First-principles data

[r²SCAN] tetragonal CaCuF4 (calcium copper fluoride) (space group I4/mcm): mean Bader charge on calcium atoms = 1.70 e, mean Bader charge on copper atoms = 1.39 e, mean Bader charge on fluorine atoms = -0.77 e
[r²SCAN] ZrMn2Ni9 (space group P4/mmm): mean Bader charge on zirconium atoms = 1.56 e, mean Bader charge on manganese atoms = 0.69 e, mean Bader charge on nickel atoms = -0.33 e
[r²SCAN] hexagonal NbCo3B2 (niobium cobalt boride) (space group P6/mmm): mean Bader charge on niobium atoms = 1.39 e, mean Bader charge on cobalt atoms = -0.21 e, mean Bader charge on boron atoms = -0.38 e
[r²SCAN] tetragonal LaAg5F8 (lanthanum silver fluoride) (space group I-4m2): mean Bader charge on silver atoms = 0.75 e, mean Bader charge on lanthanum atoms = 2.37 e, mean Bader charge on fluorine atoms = -0.76 e
[r²SCAN] monoclinic Ti4InSb (titanium indium antimonide) (space group C2/m): mean Bader charge on titanium atoms = 0.60 e, mean Bader charge on indium atoms = -1.01 e, mean Bader charge on antimony atoms = -1.40 e
[r²SCAN+U] cubic Fr2NaCeBr6 (francium sodium cerium bromide) (space group Fm-3m): mean Bader charge on francium atoms = 0.89 e, mean Bader charge on sodium atoms = 0.88 e, mean Bader charge on cerium atoms = 1.98 e, mean Bader charge on bromine atoms = -0.77 e
[r²SCAN] orthorhombic La-Ag-Al compound La2Ag3Al5 (space group Ibam): mean Bader charge on lanthanum atoms = 1.47 e, mean Bader charge on silver atoms = -1.82 e, mean Bader charge on aluminum atoms = 0.51 e
[r²SCAN] monoclinic Fe3ZnSb8 (iron zinc antimonide) (space group P2/m): mean Bader charge on iron atoms = 0.09 e, mean Bader charge on zinc atoms = 0.27 e, mean Bader charge on antimony atoms = -0.07 e
[r²SCAN] CoCu3Be4 (space group P4/mmm): mean Bader charge on cobalt atoms = -2.16 e, mean Bader charge on copper atoms = -1.26 e, mean Bader charge on beryllium atoms = 1.48 e
[r²SCAN+U] Fe6O7F5 (space group Pm): mean Bader charge on iron atoms = 1.99 e, mean Bader charge on oxygen atoms = -1.15 e, mean Bader charge on fluorine atoms = -0.78 e
[r²SCAN] tetragonal K2Zn6O7 (potassium zinc oxide) (space group P42/mnm): mean Bader charge on potassium atoms = 0.83 e, mean Bader charge on zinc atoms = 1.26 e, mean Bader charge on oxygen atoms = -1.31 e
[r²SCAN] cubic Ba2IrTaO6 (barium iridium tantalum oxide) (space group Fm-3m): mean Bader charge on barium atoms = 1.59 e, mean Bader charge on iridium atoms = 1.52 e, mean Bader charge on tantalum atoms = 2.91 e, mean Bader charge on oxygen atoms = -1.27 e
[r²SCAN] orthorhombic Y-Ag-In-Sn compound YAgInSn (space group Pmmm): mean Bader charge on yttrium atoms = 1.53 e, mean Bader charge on silver atoms = -0.55 e, mean Bader charge on indium atoms = -0.25 e, mean Bader charge on tin atoms = -0.73 e
[r²SCAN+rVV10] monoclinic Ag4Cl6F (space group C2): mean Bader charge on silver atoms = 0.84 e, mean Bader charge on chlorine atoms = -0.45 e, mean Bader charge on fluorine atoms = -0.68 e
[r²SCAN] trigonal MgGa2Ge2 (magnesium gallium germanide) (space group P-3m1): mean Bader charge on magnesium atoms = 1.58 e, mean Bader charge on gallium atoms = 0.32 e, mean Bader charge on germanium atoms = -1.11 e
[r²SCAN+rVV10] monoclinic C21H17NO (space group P21): mean Bader charge on carbon atoms = 0.07 e, mean Bader charge on hydrogen atoms = 0.06 e, mean Bader charge on oxygen atoms = -1.25 e, mean Bader charge on nitrogen atoms = -1.26 e
[r²SCAN] L12 TiIr3 (space group Pm-3m): mean Bader charge on titanium atoms = 1.64 e, mean Bader charge on iridium atoms = -0.55 e
[r²SCAN] monoclinic Sm4Pd4Si3 (samarium palladium silicide) (space group C2/c): mean Bader charge on samarium atoms = 1.50 e, mean Bader charge on palladium atoms = -1.09 e, mean Bader charge on silicon atoms = -0.54 e
[r²SCAN] Cs4PaO5 (space group P-1): mean Bader charge on cesium atoms = 0.82 e, mean Bader charge on protactinium atoms = 2.87 e, mean Bader charge on oxygen atoms = -1.23 e
[r²SCAN+rVV10] orthorhombic FrAgCl2 (francium silver chloride) (space group Cmcm): mean Bader charge on francium atoms = 0.87 e, mean Bader charge on silver atoms = 0.56 e, mean Bader charge on chlorine atoms = -0.71 e
[r²SCAN] tetragonal Ti-Ta-Pd compound Ti3TaPd2 (space group P4/mmm): mean Bader charge on titanium atoms = 1.19 e, mean Bader charge on tantalum atoms = -0.89 e, mean Bader charge on palladium atoms = -1.34 e
[r²SCAN+rVV10] monoclinic TaWSe4 (tantalum tungsten selenide) (space group Pm): mean Bader charge on tantalum atoms = 1.65 e, mean Bader charge on tungsten atoms = 1.16 e, mean Bader charge on selenium atoms = -0.70 e
[r²SCAN+rVV10] triclinic C16H20AuN4NaO4S6 (space group P-1): mean Bader charge on sulfur atoms = 0.41 e
[r²SCAN] monoclinic Sr3V5S11 (strontium vanadium sulfide) (space group C2/c): mean Bader charge on strontium atoms = 1.58 e, mean Bader charge on vanadium atoms = 1.52 e, mean Bader charge on sulfur atoms = -1.12 e